First-principles data

Within r2SCAN ΔSCF on r2SCAN+rVV10 geometries, a surface Pt atom (bonded to 9 Pt; 1.3 Å below the surface's top heavy atom; one of 4 alike) of Pt(111)-(2×2) with 0.25 ML of O in fcc sites is found to have a BE(Pt 4f7/2) relative to the Fermi edge with single-line experimental calibration of 70.64 eV, a Pt 4f7/2 core-level shift with respect to the substrate line of -0.42 eV, an initial-state contribution to the substrate-referenced platinum 4f7/2 binding-energy shift of -0.59 eV and a final-state component of the Pt 4f7/2 CLS (referenced to the substrate line) of 0.17 eV.